Simulation summary

Formula; Symmetry; Method; Result
Ca2SCl2; R-3m, no. 166; r²SCAN+rVV10; atomic volume 25.6 Å^3/atom
hexagonal TlNiF3; P63/mmc; r²SCAN+U; atomic volume 14.2 Å^3/atom
MgCdSeS; R3m, no. 160; r²SCAN+rVV10; "electron effective mass in the ab plane 0.18 mₑ; electron effective mass along the c axis 0.20 mₑ"
Ta11O2; P1, no. 1; r²SCAN; ρλ along the worst axis 42.3 ×10⁻¹⁶ Ω m²
CuTaS3; Pnma; r²SCAN; "elastic constant C11 68.7 GPa; elastic constant C12 32.8 GPa; elastic constant C13 33.4 GPa; elastic constant C22 154 GPa; elastic constant C23 21.9 GPa; elastic constant C33 67.1 GPa"
La5Sn3O; P63/mcm; r²SCAN; "Sn-site Vzz 10.7 ×10²¹ V/m²; EFG asymmetry parameter η at the Sn site 0.40; O-site Vzz 0.80 ×10²¹ V/m²; EFG asymmetry parameter η at the O site 0.00; unsigned quadrupole coupling constant (QCC) of O 0.494 MHz; highest-frequency O NQR line 0.148 MHz"
CrMnPt2; Pmmm, no. 47; r²SCAN; "unsigned quadrupole coupling constant (QCC) of Mn 12.9 MHz; highest-frequency Mn NQR line 3.86 MHz"
RhO(OH); Pmn21; HSE06; theoretical band gap Eg 2.77 eV
V2Rh3Pt3; Pm; r²SCAN; DOS(EF) 0.83 per eV per atom
BaAgSn; P6_3/mmc, no. 194; r²SCAN; "number of 5p electrons per tin atom in filled states 3.7; barycentre of the filled part of the Sn 5p band referenced to the Fermi energy -1.24 eV"
K2NaPbF8; P2/m, no. 10; HSE06; theoretical band gap Eg 4.07 eV
ScHfCu2Ge2; P3m1, no. 156; r²SCAN; atomic volume 16.1 Å^3/atom
MnSn2Se3; Pnma, no. 62; r²SCAN+rVV10; "dNN(Mn–Se) 2.50 Å; dNN(Sn–Se) 2.79 Å"
Cr3RhAs4; P2/m, no. 10; r²SCAN; atomic volume 16.6 Å^3/atom
Nd(SO4)Cl; P21/c; r²SCAN; "density of states effective mass for electrons 1.5 mₑ; effective density of states in the conduction band at 300 K 4.5e+19 cm^-3; CB1–CB2 separation 0.50 eV; effective mass (holes) 2.1 mₑ; hole DOS mass mdh 3.4 mₑ; Nv at 300 K 1.6e+20 cm^-3"
C18H16BrNO2; P-1, no. 2; r²SCAN+rVV10; "dNN(H–N) 1.05 Å; dNN(C–H) 1.08 Å; dNN(C–O) 1.25 Å; nearest-neighbour C–C distance 1.37 Å; dNN(C–Br) 1.91 Å"